## RuSiTa in P2_1/m, no. 11, (010) surface, slab thickness = 3.7 Å
r²SCAN results
density of states N(E) averaged over approximately E_F ± 0.2 eV: 0.731 states/eV per atom

## AgBiMg in P4/nmm, no. 129, (001) surface, slab thickness = 20.6 Å
r²SCAN results
density of states N(E) averaged over approximately E_F ± 0.2 eV: 0.175 states/eV per atom